Computed values

## KAu8Ga14 (P-3m1), (0001) surface
r2SCAN meta-GGA results
surface energy σ: 0.4 J m⁻²

## Y₄Zn₃Ga (R3̄m, No. 166)
r2SCAN meta-GGA results
G-modulus: 41 GPa
Young's modulus: 103 GPa

## TaNbC₂ (R3̄m, No. 166)
r2SCAN, intrinsic part, bands filled at 300 K results
unconventional spin Hall conductivity (r²SCAN, spin polarisation along the spin flow): 28 ħ/e S/cm
intrinsic spin Hall conductivity calculated with r²SCAN: -119 ħ/e S/cm

## AuGaO₂ (R3̄m, No. 166)
HSE06 hybrid DFT results
volume per atom: 12 A^3/atom

## SrCa3Si4 (Pmm2)
r2SCAN meta-GGA results
calculated density: 2.69 g cm⁻³
formation energy ΔE_cp relative to the most competing phases: 10 meV per atom
cohesive energy (E_coh): 3.93 eV atom⁻¹
density of states at the Fermi level: 0.35 per eV per atom

## silver aluminium diselenide (Pna2₁, No. 33), temperature: 300
HSE06 hybrid DFT results
phonon thermal conductivity in the direction of highest conductivity at 300 K from HSE06 Boltzmann transport calculations: 1.11 W/(m K)
κ_L,avg (300 K, isotopically pure, BTE, HSE06): 1.00 W/(m K)
four-phonon scattering rate normalized to the total rate for heat-carrying phonons at 300 K (BTE at the HSE06 level): 23.1 %
phonon MFP at 50% of cumulative κ_L at 300 K from the HSE06 Boltzmann transport equation: 50.7 nm
κ_ph(300 K) along a from HSE06 Boltzmann transport calculations: 0.83 W/(m K)
HSE06 phonon thermal conductivity in the b direction at 300 K from Boltzmann transport theory: 1.04 W/(m K)

## Cs₃K₃Pd₂PtC₆ (C2, No. 5)
r2SCAN meta-GGA results
calculated density: 4.14 g cm⁻³
formation energy ΔE_cp relative to the most competing phases: 27 meV per atom
cohesive energy (E_coh): 4.35 eV atom⁻¹

## Mg2W3O8 (P213)
Boltzmann equation in r2SCAN results
coherence fraction κ_C/(κ_P + κ_C) at 300 K from r2SCAN BTE calculations: 4.00 %
κ_ph anisotropy ratio (max/min, 300 K, r2SCAN-BTE): 1.00
r2SCAN BTE phonon thermal conductivity κ_ph in the direction of poorest heat conduction at 300 K: 8.35 W/(m K)
average phonon linewidth-to-frequency ratio at 300 K from the Boltzmann transport equation with r2SCAN: 1.20 %
Tr(κ_L)/3 (r2SCAN, T = 300 K): 8.3 W/(m K)

## AgGa₅S₈ (P4̄2m, No. 111)
r2SCAN meta-GGA results
volume per atom: 22 A^3/atom

## YBi₇Au₄O₁₈ (P1, No. 1)
HSE06 hybrid DFT results
theoretical band-gap energy: 2.2 eV

## K2CdSnTe4 (I-42m)
HSE06 hybrid DFT results
theoretical lowest direct bandgap: 1.63 eV

## zinc-blende gallium monoarsenide
r2SCAN meta-GGA results
d_h: 0.0 pC/N
max. piezoelectric shear coefficient d_shear: 4.0 pC/N
highest piezoelectric coupling k² for thickness-shear vibration: 0.8 %

## CsPt₂SnGe (I4mm, No. 107)
GGA-PBEsol results
ΔH_f: -0.4 eV atom⁻¹

## Ti₃CN₂ (P3̄m1, No. 164)
r2SCAN meta-GGA results
calculated density: 5.24 g cm⁻³
formation energy ΔE_cp relative to the most competing phases: 11 meV per atom
cohesive energy (E_coh): 6.85 eV atom⁻¹
density of states at the Fermi level: 0.36 per eV per atom

## TlCu3In6GeTe13 (R3), (10-11) surface
r2SCAN+rVV10 results
remark: may be polar
surface energy σ: 0.5 J m⁻²

## B₂P₂O₇F₂ (P1̄, No. 2)
r2SCAN meta-GGA results
low-frequency dielectric constant: 4